At the PBE+D3(BJ) level, InGaSeTe [R3m, rhombohedral] shows a unit-cell parameter a of 4.043 angstrom, a unit-cell parameter c of 24.77 angstrom, a crystallographic density Dx of 5.557 g/cc, a mean nearest-neighbour distance of 2.635 angstrom and a mean interlayer spacing ⟨d⟩ of 8.255 angstrom.
According to DFT-PBEsol, wurtzite CdS [P63mc, hexagonal] has a unit-cell parameter a of 4.130 angstrom, a unit-cell parameter c of 6.721 angstrom, a crystallographic density Dx of 4.834 g/cc, a mean nearest-neighbour distance of 2.525 angstrom and a S–neighbour distance averaged over the 4 closest atoms of 2.526 angstrom. When it is measured, a = 4.137, c = 6.717 Å (wurtzite) and the density is 4.9 g/cm³ (greenockite, 298 K, specific gravity).
According to PET-OMAD-S (machine-learned potential), Sn2SbBr [P-6m2, hexagonal] has a cell volume per atom of 30.8 Å^3/atom.
According to DFT-PBEsol, lutetium niobium oxide (LuNbO4) [P2/c, monoclinic] has a direction-averaged hole mass mh (harmonic mean) of 1.666 m₀.
According to PET-OMat-S (machine-learned potential), a (110)-oriented Heusler Ru2FeSi surface (slab thickness = 6.3 Å) has a γ_surf of 2.15 J m⁻².
According to PBE0@PBE, a (010)-oriented monoclinic HfO2 surface (slab thickness = 10.3 Å) has an electron affinity (EA) of 1.23 eV. When HfO2 (phase not stated) is measured, the electron affinity is 2.5 eV.
At the PET-OMAD-S (machine-learned potential) level, Ge2Sb2Te5 [Cm, monoclinic] shows a ΔEf of -0.07 eV atom⁻¹. Experiment gives Ge2Sb2Te5 (layered tetradymite-like, P-3m1) a formation enthalpy of -96.16 kJ/mol (298 K, silver-saturated, extrapolated from 455-505 K, EMF of galvanic cells).
At the DFT-PBEsol level, the Va_Zr^× defect in zirconium vanadium nitride (ZrVN2) [P-3m1, trigonal] (biaxially strained by -4.5% in the (0001) plane (ordered-cell indices), supercell of 36 atoms) shows a mean outward relaxation of the nearest neighbours around the defect of 0.045 angstrom and a maximum displacement of a host atom from its unrelaxed position of 0.127 angstrom.
At the DFT (LDA) level, the Vac_Se^× defect (site 2 of 5) in TeSe5 [P1, triclinic] (30-atom simulation cell, Se-rich chemical potentials) (remark: doubtful: it includes the strain energy of another functional's geometry) shows a ΔEf of 1.37 eV.
According to DFT-PBEsol, ZnCd2F2Br4 [I4/mmm, tetragonal] has a ΔEf of -1.22 eV atom⁻¹.
At the DFT-PBEsol level, scandium gallium aluminum nitride (Sc3GaAl4N8) [R-3m, rhombohedral] (remark: doubtful: it includes the strain energy of another functional's geometry) shows a ΔEf of -1.47 eV atom⁻¹.
According to DFT-PBEsol, the Sn_N defect in Ga2NAs [R3m, rhombohedral] (1/7 substitution) has a unit-cell parameter a of 3.653 angstrom, a unit-cell parameter c of 18.32 angstrom, a mean dopant-site bond length (CN = 4) of 2.567 angstrom and a volumetric strain based on volume per atom of 6.056 %.
At the SevenNet-l3i5 (machine-learned potential) level, the (100) surface of PtNi5 [C2/m] (18.4 Å film) shows a γ_surf of 2.20 J m⁻².
At the DFT-PBE level, a (0001)-oriented ilmenite CdSnO3 surface (slab thickness = 15.0 Å) shows a valence band maximum below the vacuum level of 6.36 eV.
At the DFT-PBEsol level, a (100)-oriented film of zirconium silicide (Zr3Si2) (thickness ≈ 11 Å) shows a work function Φ of 3.61 eV.
According to HSE06@PBE, a 2D sheet of PbFBr [P4/nmm, tetragonal] (1L) has a valence band maximum below the vacuum level of 7.84 eV.